| crystal | system | theory | remark | harmonic O-H stretching frequency [cm^-1] | O-H bond length [angstrom] | Bader charge on H [e] |
|---|---|---|---|---|---|---|
| interstitial hydrogen in low-density amorphous InGaZnO₄ (5.53 g/cm³) | hydroxyl on Ga and In (O–metal distances 1.91 and 2.18 Å in that order), charge -1, closest O to H outside the hydroxyl at 1.94 Å | r²SCAN | a learned potential made the glass; this method's wavenumbers just missed their lab check | 3565 | 0.973 | 0.59 |